Simulation summary

formula; case; functional; remark; result
amorphous In-Ga-O with In:Ga = 2:1; "O atom (bonded to 2 In and 1 Ga; 2.74 Å from the defect) at an O vacancy holding two H (charge 0; as two H on metals; the missing O was bonded to 2 In and 2 Ga; nearest metals In at 1.9 Å, Ga at 2.1 Å, In at 2.1 Å, Ga at 2.9 Å and Ga at 3.4 Å)"; HSE06 on r²SCAN geometries; "such values missed their lab check; a learned potential made the glass; includes a lasting rearrangement of the glass"; ¹⁷O C_Q 3.09 MHz
non-crystalline In2O3; O atom (bonded to 4 In at 2.15 to 2.32 Å), pristine, quenched model 7; LAK on r²SCAN geometries; "such values missed their lab check; a learned potential made the glass"; ¹⁷O C_Q -1.53 MHz
amorphous In-Ga-O with In:Ga = 1:1; "O atom (bonded to 2 In and 1 Ga; 3.33 Å from the defect) at an O vacancy (charge +2; the missing O was bonded to 1 In and 2 Ga; nearest metals Ga at 1.7 Å, Ga at 1.8 Å, In at 2.1 Å, Ga at 2.9 Å and Ga at 3.2 Å)"; LAK on r²SCAN geometries; "such values missed their lab check; a learned potential made the glass; includes a lasting rearrangement of the glass"; ¹⁷O C_Q 4.49 MHz
amorphous In-Zn-O with In:Zn = 1:2; "O atom (neighbours Zn at 1.98 Å (which has 4 O), In at 2.18 Å (5 O), In at 2.23 Å (6 O), Zn at 2.24 Å (3 O); 3.2 Å from the defect) at an O vacancy (charge 0; the missing O was bonded to 3 Zn; nearest metals Zn at 1.5 Å, Zn at 1.7 Å, Zn at 1.7 Å, Zn at 2.9 Å and Zn at 3.2 Å)"; r2SCAN meta-GGA; "such values missed their lab check; a learned potential made the glass"; "¹⁷O C_Q 2.21 MHz; asymmetry η_Q of the quadrupole coupling tensor 0.32"
In-Ga-Zn oxide (amorphous, 3:1:1 metal atomic ratio); "O atom (bonded to 1 In and 2 Ga; 2.67 Å from the defect) at an O vacancy holding one H (charge +1; as H on metal; the missing O was bonded to 3 In and 1 Zn; nearest metals In at 2.1 Å, In at 2.2 Å, Zn at 2.2 Å, In at 2.4 Å and Ga at 2.9 Å)"; r2SCAN meta-GGA; "such values missed their lab check; a learned potential made the glass"; "¹⁷O C_Q 4.85 MHz; asymmetry η_Q of the quadrupole coupling tensor 0.45"
In-Ga-Zn oxide (amorphous, 2:1:3 metal atomic ratio); "O atom (bonded to 2 Ga and 2 Zn; 3.48 Å from the defect) at an O vacancy holding one H (charge -1; as H on metal; the missing O was bonded to 1 In, 1 Ga and 1 Zn; nearest metals Zn at 1.7 Å, Ga at 1.7 Å, In at 2.3 Å, In at 2.8 Å and Zn at 3.2 Å)"; HSE06 on r²SCAN geometries; "such values missed their lab check; a learned potential made the glass; it may ionize in a larger cell; metals trap two of the electrons, and in HSE06 such forms are almost never as stable as charge +1"; ¹⁷O C_Q -2.86 MHz
amorphous Ga2O3; "O atom (bonded to 3 Ga; 1.99 Å from the defect) at interstitial H (charge -1; as a hydroxyl; nearest metals Ga at 2.4 Å, Ga at 2.5 Å, Ga at 2.7 Å, Ga at 2.9 Å and Ga at 3.2 Å)"; r2SCAN meta-GGA; "such values missed their lab check; a learned potential made the glass; metals trap two of the electrons; includes a lasting rearrangement of the glass; the sign means little, as η is near 1"; "¹⁷O C_Q -4.20 MHz; asymmetry η_Q of the quadrupole coupling tensor 0.96"
In-Ga-Zn oxide (amorphous, 2:3:1 metal atomic ratio); "O atom (bonded to 1 In, 1 Ga and 2 Zn; 2.53 Å from the defect) at interstitial H (charge -1; as H on metal; nearest metals In at 1.8 Å, Zn at 1.9 Å, Ga at 2.3 Å, In at 2.6 Å and In at 3.5 Å)"; r2SCAN meta-GGA; "such values missed their lab check; a learned potential made the glass; usually not the lowest form at this charge; includes a lasting rearrangement of the glass"; "¹⁷O C_Q -2.97 MHz; asymmetry η_Q of the quadrupole coupling tensor 0.87"